interstitial oxygen near the interface between amorphous ZrO$_{2}$ and the underlying amorphous Al$_{2}$O$_{3}$, 4.4 Å into amorphous ZrO$_{2}$ from interface 2, bonded to 2 O + 1 Zr at charge +2 and to 3 Zr at charge -2 by TASK (remark: one site in one model; one charge is only metastable; the glass itself may hold the carrier; the same calculation in HSE06 missed its lab check) → +2/+1 CTL referenced to the VBM of amorphous ZrO$_{2}$ -0.40 eV